According to HSE06+D3, a sheet of ZrSe2 (P-6m2) (1 layer) has an average distance from each atom to its closest neighbor of 2.704 Å, a thickness excluding van der Waals radii of 3.337 Å and a unit-cell parameter a of 3.686 Å.